Q: What does r2SCAN+rVV10 give for the etch step Cl2(g) → Cl (held as an anion, near the surface but with no covalent bond to it) + Cl (on the site's own Si and its neighbour Si), with the surface's Si-Si parted (the first reaction of Cl2 near the Si-Ge back bond of (*Ge)(*Si)(*SiCl)SiCl; Ge in place of one of the site's Si neighbours) on Si(100)-2×1 with the dangling bond of every dimer atom saturated by one Cl (simulation box with 1.18 nm² in-plane area)?
A: The zero-point contribution to the activation barrier measured from the adsorbed reactant is -0.01 eV, the zero-point energy correction to the TS energy with respect to the isolated reactants is 0.00 eV, the zero-point energy correction to the adsorption energy prior to reaction is 0.01 eV and the zero-point energy difference, product minus isolated reactants is 0.03 eV.